DFT results

| compound | symmetry | method | calculated VBM–CBM gap [eV] |
|---|---|---|---|
| Na4Cd4P2BiSb | Pm, No. 6 | r2SCAN meta-GGA | 0.00 |